DFT results

WS2 monolayer/Au (110) interface
functional: r²SCAN+rVV10
unrelaxed work of adhesion: 0.687 J m⁻²
interface distance d: 2.532 Å
contact work function: 5.010 eV
vacuum level change (sheet-covered minus bare surface): -0.541 eV

α-In2Se3 monolayer (tetrahedral In down)/W (111) interface
functional: r²SCAN+rVV10
remark: the sheet didn't stay whole
unrelaxed work of adhesion: 4.538 J m⁻²
interface distance d: 1.727 Å
contact work function: 4.232 eV
vacuum level change (sheet-covered minus bare surface): 1.134 eV

Sb2Te3 monolayer/NiTe2 interface
functional: r²SCAN+rVV10
unrelaxed work of adhesion: 0.316 J m⁻²
interface distance d: 3.374 Å
contact work function: 4.655 eV
vacuum level change (sheet-covered minus bare surface): -0.139 eV

BiOI monolayer/PtTe interface
functional: r²SCAN+rVV10
unrelaxed work of adhesion: 0.252 J m⁻²
interface distance d: 3.642 Å
contact work function: 4.776 eV
vacuum level change (sheet-covered minus bare surface): -0.043 eV

monolayer WSe2 on Bi(0001)
functional: r²SCAN+rVV10
unrelaxed work of adhesion: 0.274 J m⁻²
interface distance d: 3.449 Å
contact work function: 4.011 eV
vacuum level change (sheet-covered minus bare surface): -0.079 eV

α-In2Se3 monolayer (octahedral In down)/Zr (0001) interface
functional: r²SCAN+rVV10
remark: the sheet didn't stay whole
unrelaxed work of adhesion: 6.028 J m⁻²
interface distance d: 1.922 Å
contact work function: 4.364 eV
vacuum level change (sheet-covered minus bare surface): 0.471 eV

monolayer HfS2 on PdBi2
functional: r²SCAN+rVV10
unrelaxed work of adhesion: 0.412 J m⁻²
interface distance d: 3.249 Å
contact work function: 3.799 eV
vacuum level change (sheet-covered minus bare surface): 1.278 eV

monolayer ZrNCl on Ru(0001)
functional: r²SCAN+rVV10
unrelaxed work of adhesion: 0.560 J m⁻²
interface distance d: 2.651 Å
contact work function: 5.110 eV
vacuum level change (sheet-covered minus bare surface): -0.457 eV

TiS3 monolayer/Hf (0001) interface
functional: r²SCAN+rVV10
remark: the sheet didn't stay whole
unrelaxed work of adhesion: 7.017 J m⁻²
interface distance d: 1.754 Å
contact work function: 4.604 eV
vacuum level change (sheet-covered minus bare surface): 0.218 eV

SnO monolayer/Ru (10-10) interface
functional: r²SCAN+rVV10
remark: the sheet didn't stay whole
unrelaxed work of adhesion: 2.406 J m⁻²
interface distance d: 2.123 Å
contact work function: 4.842 eV
vacuum level change (sheet-covered minus bare surface): -0.399 eV

monolayer GeS on VSe2
functional: r²SCAN+rVV10
unrelaxed work of adhesion: 0.342 J m⁻²
interface distance d: 3.143 Å
contact work function: 5.216 eV
vacuum level change (sheet-covered minus bare surface): -0.172 eV

WS2 monolayer/Ca2N interface
functional: r²SCAN+rVV10
unrelaxed work of adhesion: 1.399 J m⁻²
interface distance d: 2.59 Å
contact work function: 3.568 eV
vacuum level change (sheet-covered minus bare surface): 0.817 eV